DFT results

At the r2SCAN meta-GGA level, fluorite europous fluoride shows a magnetisation of 1.67 T.